Computed values

Within r²SCAN ΔSCF, the nearest metal to an H on metal at an O vacancy holding one H (charge -1; with two electrons trapped on metals) in amorphous multicomponent oxide with In, Ga and Zn cations in a mole ratio of 2:1:3 (remark: not checked against measurements; a learned potential made the glass; some sites may ionize in a larger cell; some sites include a lasting rearrangement of the glass; most sites are probably less stable than at charge +1) is found to have a site-to-site variation (1σ) in the Zn 2p core-level shift across the 5 sites where the atom in question is Zn of 0.26 eV.
The metal atom (of those within 4 Å) whose 1s level changes most at an O vacancy (charge +2) in amorphous multicomponent oxide with In, Ga and Zn cations in a mole ratio of 4:2:3 was studied in r²SCAN ΔSCF (remark: not checked against measurements; a learned potential made the glass; some sites aren't minima in HSE06; some sites include a lasting rearrangement of the glass), where its site-to-site variation (1σ) in the Zn 2p core-level shift across the 11 sites where the atom in question is Zn equals 0.37 eV.
A metal with a share of the trapped electrons at an O vacancy holding one H (charge -1; with two electrons trapped on metals) in amorphous Ga-Zn oxide (Ga:Zn = 1:2) was studied in r²SCAN ΔSCF (remark: not checked against measurements; a learned potential made the glass; some sites may ionize in a larger cell; some sites include a lasting rearrangement of the glass; most sites are probably less stable than at charge +1), where its site-to-site variation (1σ) in the Zn 2p core-level shift across the 6 sites where the atom in question is Zn equals 0.41 eV.
A random atom in amorphous InGaZnO4 (cooled at 270 K/ps) (defect-free) was studied in r²SCAN ΔSCF (remark: not checked against measurements; a learned potential made the glass), where its 1-standard-deviation spread of the Zn 2p XPS chemical shift over 16 sites equals 0.29 eV.